When monoclinic ZrMo2O8 (C2/c) (-1% [100] uniaxial strain) is calculated with HSE, the computed smallest direct gap is 4.457 eV. When Al4NAs2Sb (I-4) is calculated with HSE, the computed smallest direct gap is 0.834 eV. When CaAl2O4 (P21/m) (+0.8% biaxial strain in the (001) plane) is calculated with DSH, the computed smallest direct gap is 8.751 eV. When the tin hafnium oxide Sn3HfO8 (C2/m) (fixed Sn3GeO8 cell) is calculated with HSE, the computed smallest direct gap is 4.684 eV. We ran r2SCAN0 on Mg3Cd2HgTe6 (P3m1) and found that its computed smallest direct gap is 2.197 eV. We ran MS-PBEl on Ca2SSe (R-3m) (-0.75% uniaxial strain along [0001]) and found that its computed smallest direct gap is 3.506 eV. We ran WC on the cesium potassium platinum hydride Cs3KPt2H4 (P-4m2) (fixed KRb3Pt2H4 cell) and found that its computed smallest direct gap is 1.719 eV. When Cu2GaAlSe4 (I-4) (on the lattice of Cu2GaAlS4) is calculated with ωB97X, the computed smallest direct gap is 7.068 eV. When RbGaGeBrCl5 (P1) is calculated with HSE12s, the computed smallest direct gap is 4.107 eV. We ran HSE on HfSi3C4 (P-4m2) and found that its computed smallest direct gap is 1.752 eV. When beta-TeO3 is calculated with HSE, the computed smallest direct gap is 3.004 eV. When Cs2AsOF5 (I4mm) is calculated with HSE, the computed smallest direct gap is 5.451 eV.